When a surface Ir atom (bonded to 9 Ir, and to In of the adsorbate; level with the adsorbate-free surface's top heavy atom; one of 3 alike) beside reacted InMe3 (split into CH3In (on Ir) and 2 × CH3 (on Ir)) on clean (111) surface of iridium (coverage 0.98 per nm²) is calculated with r2SCAN ΔSCF on r2SCAN+rVV10 geometries (remark: its lab check passed, but had no case like this; other products may be lower), the EB(Ir 4f7/2) (EF = 0, calibrated to one experimental line) is 60.30 eV, the Ir 4f7/2 core-level shift with respect to the substrate line is -0.50 eV, the initial-state component of the Ir 4f7/2 binding energy shift with respect to the substrate line is -0.56 eV and the core-hole screening contribution to the Ir 4f7/2 BE shift relative to the substrate signal is 0.06 eV.